DFT results

* BHCl₂(ads) on Ni(111): rev-vdW-DF2 (remark: this method missed its lab check on binding energies) harmonic free energy of adsorption at 10 Pa and 200 °C -0.26 eV, harmonic free energy of adsorption at 10 Pa and 300 °C -0.01 eV, harmonic free energy of adsorption at 10 Pa and 400 °C 0.25 eV
* the gas-phase dissociative electron attachment e⁻ + SiPhF2 → SiF2 + Ph⁻: PBE0-D3(BJ)//ωB97X-D3(BJ) (remark: not checked against measurements) thermochemical threshold Eth(0 K) 1.40 eV
* reaction SiH2SiH2* → 2 SiH2* on Si-terminated C49-TiSi2(021) (axes a < c < b): RPBE//rev-vdW-DF2 (remark: not checked against measurements) energy of reaction with all species adsorbed separately 0.53 eV
* gaseous Al(Me-amd)I2, 10 Pa in 100 Pa of N2, Me-amd: N,N'-dimethylacetamidinate: unimolecular rate theory on PBE0-D3(BJ) (remark: the same calculation in ωB97M-V missed its lab check on main-group rates) lg(k_upper / s⁻¹) at 100 °C, one-step unimolecular decomposition, sum over channels -22.0, lg(k_upper / s⁻¹) at 200 °C, one-step unimolecular decomposition, sum over channels -14.5, lg(k_upper / s⁻¹) at 300 °C, one-step unimolecular decomposition, sum over channels -9.5, lg(k_upper / s⁻¹) at 400 °C, one-step unimolecular decomposition, sum over channels -6.0, temperature at which the upper bound on the total single-step unimolecular decomposition rate constant reaches 0.01 s⁻¹ 570 °C
* first intermediate in the aqueous cleavage of the Si-O bond of Si(OSiH3)2Cl-OSiH3 (a cluster model of SiO2) by water (helped by H3PO4), 3 further explicit waters, etchant at 1 mol/L, associative path; at this point: adduct: B3LYP-D4/C-PCM (remark: a structure keeps a stray imaginary mode) Si–O distance to the leaving group 1.620 angstrom
* a 3-layer stack of WSi2N4 in AbBcBbA BcCaCcB AbBcBbA stacking, sites lettered from the bottom, anions in capitals: optB86b-vdW (remark: not checked against measurements) VB edge position relative to E_vac on the upper side -5.296 eV, vacuum-aligned CBM (top-side vacuum reference) -3.374 eV
* CuAu-I ordered InGaAs₂, arsenic antisite on the indium site, In and Ga in alternate (001) planes (the real alloy is mostly random), charge +2, atom: In with 4 As at 2.61 to 2.68 Å, 4.2 Å from the defect: DFT (r2SCAN) ground-state Bader charge of In 0.70 e, Bader charge difference Δq of In (defective minus pristine crystal) -0.01 e
* tantalum(V) nitride (Ta₃N₅) (Cmcm), ruthenium in an interstitial position, Δμi = 0 for all elements, relative to the elemental phases: hybrid DFT (HSE06) (remark: a lower state may be missing; a hybrid suits this metal reservoir poorly; not checked against measurements) ΔHf (EF = E_VBM + Eg/2) 0.45 eV, favoured charge state with the Fermi energy at the middle of the band gap 2 e, formation energy (charge +4, Fermi level at VBM) -2.85 eV, formation energy (charge +2, Fermi level at VBM) -1.83 eV, formation energy (charge +1, Fermi level at VBM) -0.52 eV, formation energy (charge 0, Fermi level at VBM) 1.50 eV
* ruthenium aluminide (RuAl) (Pm-3m), under [110] uniaxial compressive stress: DFT (r2SCAN) (remark: run without spin, though a magnetic state lies lower at the highest stress) interatomic distance of the Ru-Ru neighbours stretched most by the load at 10% strain in compression 3.143 angstrom
* isolated system of one neutral carbon atom and one neutral antimony atom, lowest electronic state found, relative to the separated-atom limit: scalar-relativistic MP2 (remark: not checked against measurements) pair potential V(r) at r = 1.8 Å -2.404 eV
* the gas-phase dissociation COBr2⁻ → CBr2⁻ + O: ωB97M-V//ωB97X-D3(BJ) (remark: not checked against measurements) ΔE of dissociation at 0 K 7.30 eV
* polar orthorhombic (Pca21) HfO2 with Se on 6.25% of the anion sites, σ = 0, Hf₃₂O₆₀Se₄ cell, uniform +P → tetragonal → −P switching: DFT (r2SCAN) (remark: not checked against measurements; the tetragonal structure is no minimum here, so the path may pass by others) ferroelectric switching energy barrier 108.1 meV per formula unit, energy difference between the reversed and initial states at fixed dopant positions 0.0 meV per formula unit, c-axis spontaneous polarization, half the polarization change on switching 65.4 μC/cm2
* clean W(110), tricarbonyl(trimethylenemethane)ruthenium adsorbed on a full inhibitor layer of trimethoxy(propyl)silane (bound by Si(nPr)(OMe)3 → SiC5H13O2* + CH2O* + ½ H2; 2.0 per nm²), 1.48 nm² supercell: r2SCAN+rVV10 nearest-neighbour distance from the molecule's C to inhibitor H 2.58 angstrom, precursor Ru height above the top non-hydrogen atom of the undisturbed layer 0.5 angstrom, Q_Bader(adsorbate) -0.01 e
* bare Ru(0001), O atom (bonded to C; one of 3 alike) of intact adsorbed W(CO)6, coverage 0.99 per nm²: RPBE ΔSCF on r2SCAN+rVV10 geometries (remark: its lab check passed, but had no case like this; at best metastable, as a reacted form is lower; a charge-transfer final state, so the main line may lie higher) oxygen 1s electron binding energy below the Fermi level after calibration against a single experimental peak 532.24 eV
* amorphous InGaZnO_x (In/Ga/Zn molar ratio 3/1/1), O atom (bonded to 2 In and 1 Ga at 1.83 to 2.12 Å), pristine, quenched model 2: HSE06 on r2SCAN geometries (remark: such values missed their lab check; a learned potential made the glass) ¹⁷O C_Q 6.01 MHz
* monoclinic zirconium dioxide, substitutional lanthanum impurity at the zirconium site, charge +1, spin 1, about C1 symmetry, nucleus: O with 2 Zr at 2.05 to 2.24 Å, 1 O at 2.29 Å and 1 La at 2.36 Å, with the most spin, mean of 2 alike: r2SCAN on HSE06 geometries (remark: a lower, rearranged state exists; in a test radical the isotropic part was over 25% off the all-electron value) Fermi contact hyperfine coupling a_iso of ¹⁷O -39.7 MHz, A_dip(¹⁷O) (A∥ = A_iso + 2A_dip) -37.5 MHz
* reduced-density amorphous InGaZnO₄ (ρ = 5.24 g cm⁻³), O atom (neighbours Ga at 1.81 Å (which has 4 O), Zn at 1.91 Å (4 O), In at 2.13 Å (5 O); 2.66 Å from the defect) at interstitial H (charge -1; as H on metal; nearest metals In at 1.8 Å, Zn at 2.7 Å, Zn at 2.7 Å, Ga at 2.9 Å and Ga at 3.3 Å): DFT (r2SCAN) (remark: such values missed their lab check; a learned potential made the glass; usually not the lowest form at this charge) ¹⁷O C_Q 4.68 MHz, electric field gradient asymmetry parameter 0.72
* gaseous HfCl3: PBE0-D3(BJ) dipole moment μ 0.00 D, HOMO eigenvalue -6.13 eV, theoretical energy gap between the HOMO and LUMO 3.63 eV, ZPE 8.3 kJ mol⁻¹, standard-state entropy at 298 K 347 J/(mol K)
* monoclinic-phase (001) HfO₂ on top of a-SiO₂, O atom (bonded to 1 Si at 1.64 Å and 2 Hf at 2.08 to 2.35 Å; at the interface) in a stack: HSE06 ΔSCF (remark: atoms' shifts narrowly missed their lab check; one small model of the interface) O 1s binding energy shift with respect to the average peak position within the monoclinic HfO₂ 1.19 eV
* the gas-phase reaction Ta(NtBu)H(NEtMe)2 → Ta(NtBu)(NEtMe) + HNEtMe: CCSD(T)//PBE0-D3(BJ) (remark: not checked against measurements; the saddle lies below the separated products) one-step activation enthalpy at 298 K 231.4 kJ mol⁻¹
* splitting of In(OH)F(H₂O)-OIn(OH)₂(H₂O) (In₂O₃ model cluster) at the In–O bond by H₂O₂ (its O–O bond remaining unbroken) under aqueous conditions, 3 additional explicit water molecules, 1 M etchant, pathway in which the metal first binds the incoming group: ωB97M-V/SMD//B3LYP-D4 (remark: this method missed its lab check; the metal has fewer neighbors than in many solids, so may react far more easily than its film; the metal may hold too few waters; ωB97M-V's barriers on metals are below measured ones; forms with a further bridge, which can be much lower, were left out) ΔG‡ component at 25 °C from the electronic energy in vacuum 11.1 kJ mol⁻¹, implicit solvation term in ΔG‡ (25 °C) 46.4 kJ mol⁻¹, zero-point correction to the Gibbs free energy barrier at 25 °C -4.9 kJ mol⁻¹, thermal enthalpy contribution to the Gibbs free energy of activation at 25 °C -1.8 kJ mol⁻¹, entropic contribution (−TΔS‡) to the Gibbs free energy of activation at 25 °C 2.6 kJ mol⁻¹
* isolated system of one neutral yttrium atom and one neutral niobium atom, lowest-lying state found, classical elastic scattering, repulsive part of the interaction, vs. relative kinetic energy: scalar-relativistic LDA (remark: not checked against measurements) momentum-transfer cross section at 100 eV 4.70 Å², momentum-transfer cross section at 300 eV 3.05 Å², momentum-transfer cross section at 1000 eV 1.67 Å², momentum-transfer cross section at 3000 eV 0.865 Å²
* gas-phase DEA pathway of TaCl₅(PH₃) with TaCl₅⁻ as the ionic fragment and PH₃ as the neutral fragment: B2GP-PLYP-D3(BJ)//ωB97X-D3(BJ) (remark: not checked against measurements) thermochemical threshold Eth(0 K) -1.69 eV
* Ge-H bond cleavage in Ge(SiH₃)(OH)₂-H (SiGe cluster model) by aqueous HF, microsolvated by 3 additional H2O, c(etchant) = 1 mol/L, direct path without an adduct: PBE0-D3(BJ)/SMD//B3LYP-D4 (remark: this method missed its lab check) Gibbs free energy of association of the separated reactants into the reactant complex at 25 °C 13.1 kJ mol⁻¹, free energy change at 25 °C from the separate reactants to the transition state for Ge-F bond making, Ge-H bond breaking and H transfer 106.0 kJ mol⁻¹, product-complex free energy at 25 °C, referenced to the free reactants -8.3 kJ mol⁻¹